Simulation summary

Crystal; Space group; Case; Functional; Remark; Result
Ni2CoAl3; No. 65; -; SevenNet-0 (machine-learned potential); -; volume 12 Å³ per atom
CrGaB2O6; R-3; +2.25% uniaxial strain along [0001], other dimensions held; PBEsol; doubtful; harmonic mean of the directional hole effective masses 4.084 m_e